First-principles data

Q: What does r²SCAN+rVV10 give for the reaction Ti-O + CH3OH → Ti-OCH3 + H-O of one molecule with one Ti-O bond in amorphous-phase TiO2 (once the molecule has reacted with one 2.08 Å bond between the attacked Ti (bonded to 5 O) and the leaving O (bonded to 2 Ti, bond angle 143°), selected for its low transition state) (remark: a learned potential made the glass; other bonds change too; the attacked bond doesn't fully break)?
A: The Bader charge of the attacked Ti is 2.34 e, the Bader charge of the leaving O is -1.23 e, the Bader charge of the molecule's O is -1.16 e and the Bader charge of the transferred H is 0.66 e.

Task: estimate the r²SCAN+rVV10 result for the reaction Ti-O + H2 → Ti-H + H-O of one molecule with one Ti-O bond in amorphous SrTiO3 (at one 1.74 Å bond picked as typical, with the attacked Ti bonded to 5 O, and the leaving O to 1 Ti and 3 Sr at angles of 111°, 127° and 142° to the bond, at the transition state) (remark: a learned potential made the glass; other bonds change too; reducing the cations instead may be far more favourable; the attacked bond doesn't fully break).
Answer: Bader charge of the attacked Ti 2.29 e, Bader charge of the leaving O -1.21 e, Bader charge of the molecule's attacking H -0.46 e and Bader charge of the transferred H 0.36 e